* Pd7In (I4/mmm), +3% uniaxial strain along [100]: PET-MAD-S 1.6 (machine-learned potential) energy relative to the unstrained cell 3.583 meV/atom, uniaxial stress, positive in tension 2.574 GPa
* BaSr₃Hf₄O₁₂ (P4/mmm, no. 123): DFT-r2SCAN (remark: doubtful) hole mass (harmonic mean over directions) 1.473 m_e
* Ag₂InGaSe₄ (I4̄2m, no. 121): r²SCAN+SOC (remark: doubtful: the gap is so narrow that the bands may be inverted) hole mass (harmonic mean over directions) 0.106 m_e
* Y₂AuCu (P4/mmm, no. 123): DFT-PBEsol energy of formation -0.54 eV per atom
* Ga2Al2TeS3Se2 (P1): DFT-PBEsol (remark: without LO-TO splitting) top optical phonon 476 cm⁻¹
* Hf2NbVN2 (Pm): rMS-RPBEl density of states within about 0.2 eV of the Fermi level 0.373 states/eV per atom
* AlB₃As₄ (R3m, no. 160), at 16 GPa: MACE-MPA-0 (machine-learned potential) volume 14.2 Å³ per atom
* LuTaAs2 (P63/mmc): SevenNet-0 (machine-learned potential) bulk modulus 114 GPa
* Co₄N (Pm3̄m, no. 221), +2.4% (001) biaxial strain: DFT (LDA) calculated band gap 0.00 eV
* BaGa₃Cd (I4mm, no. 107): PET-OMAD-S (machine-learned potential) energy of formation -0.39 eV per atom
* β-BaZrP₂O₈: DFT (LDA) lowest optical phonon at the zone centre (negative if imaginary) -51.35 cm⁻¹
* Ta₂VC₃ (P4/nmm, no. 129): DFT-PBEsol elastic constant C33 668.2 GPa, elastic constant C44 174.9 GPa, Poisson's ratio (Hill average) 0.227, longitudinal speed of sound in a polycrystal 7.182 km/s, transverse speed of sound in a polycrystal 4.268 km/s, elastic Debye temperature 645.8 K
* NaTaF₆ (Fm3̄m, no. 225): DFT-HSE06 calculated smallest direct gap 8.597 eV
* BaAgCu (P-6m2): r²SCAN+D3(BJ)-ATM energy of formation -0.10 eV per atom
* α-Ti (P63/mmc), -1.2% biaxial strain in the (10-10) plane: EAM (force field) energy relative to the unstrained cell 3.013 meV/atom, mean in-plane stress, positive in tension -2.308 GPa
* MoHgInF₆ (P312, no. 149), using the MoZnInF₆ cell parameters: DFT-HSE06 calculated band gap 1.74 eV